Simulation summary

| Formula | Space group | System | lab value | Theory | Remark | Result |
|---|---|---|---|---|---|---|
| tetragonal LiIn₂AsS₂ | I4̄m2, No. 119 | - | - | a photovoltaic cell's simulation (drift-diffusion, with HSE06's gap and AMSET on r²SCAN's bands) | - | power conversion efficiency under 405 nm laser illumination 31.8 %; FF (laser, λ = 405 nm) 85 %; J_sc/P_in (405 nm laser) 325 mA/W; open-circuit photovoltage under laser excitation at 405 nm 1.15 V |
| Mn2SiO4 | Pnma | - | density 4.1 g/cm³ (tephroite) | HSE06 hybrid DFT | - | calculated smallest direct band-gap energy E_g,dir 3.78 eV; crystallographic density D_x 4.13 g/cm3; energy relative to competing phases -25 meV/atom |
| trigonal BaBi₂O₆ | P3̄1m, No. 162 | - | - | r²SCAN+rVV10 | - | shear modulus G 33 GPa; Young's modulus 86 GPa |
| inverse trirutile Cr₂WO₆ | - | - | - | r2SCAN meta-GGA | - | calculated electronic band gap 1.20 eV |
| tetragonal Ag₂BeSnS₄ | I4̄, No. 82 | - | - | G0W0 with spin-orbit coupling | - | calculated electronic band gap 2.16 eV |
| CoTeO3 | Pbca | (100) surface | - | r2SCAN meta-GGA | - | ionisation energy 5.11 eV |
| tetragonal MgHgSn₂As₄ | I4̄, No. 82 | - | - | r²SCAN+rVV10 | - | ΔE_f -0.22 eV/atom |
| rhombohedral Ti₃VSe₆ | R3̄, No. 148 | - | - | r2SCAN meta-GGA | the magnetic order is undecided | net magnetization 0.10 μB/atom |
| rhombohedral InAl(BO₃)₂ | R3̄, No. 148 | - | - | AFQMC on cohesion (with the RPA's size correction) | - | AFQMC cohesive energy 6.154 eV/atom; ratio of the correlation contribution to the total cohesive energy 30 % |
| monoclinic Be₂Si₂As₃P | C2, No. 5 | (201̄) face | - | r2SCAN meta-GGA | - | surface energy 1.13 J/m² |
| chalcopyrite BeGeAs₂ | - | - | - | r²SCAN+rVV10 | - | crystallographic density D_x 4.90 g/cm3; energy relative to competing phases -66 meV/atom; cohesion energy 3.76 eV/atom |
| tetragonal Pt₈In | I4/mmm, No. 139 | (301) face | - | r2SCAN meta-GGA | - | surface energy 1.55 J/m² |